| crystal | symmetry | case | method | result |
|---|---|---|---|---|
| RhNbGe | F-43m | - | GGA-PBEsol | lowest Γ-point phonon frequency excluding acoustic modes (imaginary reported as negative) 202.9 cm-1; refractive index difference n_e − n_o 0.000 |
| RuIr2Ag | P3m1 | - | GGA-PBEsol | lowest Γ-point phonon frequency excluding acoustic modes (imaginary reported as negative) 62.31 cm-1 |
| LuGa2Ge2 | I4/mmm | - | PET-OMAD-S (machine-learned potential) | lowest Γ-point phonon frequency excluding acoustic modes (imaginary reported as negative) -71.27 cm-1 |
| WNbTa2C2 | P3m1 | - | MACE-MPA-0 (machine-learned potential) | lowest Γ-point phonon frequency excluding acoustic modes (imaginary reported as negative) 50.45 cm-1 |
| Pd2Ti | I4/mmm | - | WC | lowest Γ-point phonon frequency excluding acoustic modes (imaginary reported as negative) 137.1 cm-1 |
| Ba2SrCaS4 | P2/m | +1.5% uniaxial strain along [100] | GGA-PBEsol | lowest Γ-point phonon frequency excluding acoustic modes (imaginary reported as negative) 68.39 cm-1 |
| Zr6PtSb2 | P-62m | +1.2% biaxial strain in the (11-20) plane | GGA-PBEsol | lowest Γ-point phonon frequency excluding acoustic modes (imaginary reported as negative) 94.06 cm-1 |
| Al5P3As2 | Imm2 | - | GFN1-xTB (tight binding) | lowest Γ-point phonon frequency excluding acoustic modes (imaginary reported as negative) 67.59 cm-1 |
| ilmenite-type zinc metagermanate | - | - | r²SCAN+D3(BJ)-ATM | lowest Γ-point phonon frequency excluding acoustic modes (imaginary reported as negative) 135.0 cm-1; mean electronic dielectric constant ε_∞ 3.998; directionally averaged long-wavelength refractive index 1.999; refractive index difference n_e − n_o -0.043 |
| ordered In0.25Al0.75Sb0.25As0.75 | Pm | on the lattice of InGa3SbAs3 | GGA-PBEsol | lowest Γ-point phonon frequency excluding acoustic modes (imaginary reported as negative) 44.39 cm-1 |
| TiScP2 | R-3m | at 5 GPa | GGA-PBEsol | lowest Γ-point phonon frequency excluding acoustic modes (imaginary reported as negative) 223.2 cm-1 |
| Mg2Zr2Ag | I4/mmm | - | GGA-PBEsol | lowest Γ-point phonon frequency excluding acoustic modes (imaginary reported as negative) 75.93 cm-1 |